Simulation summary

Mn4FePtNi4 (P4mm), +0.8% biaxial strain in the (001) plane by HSE06 -> volume 13.3 Å³/atom
Lu1 Pt1 Si1 (#109) by r2SCAN -> volume 19.2 Å³/atom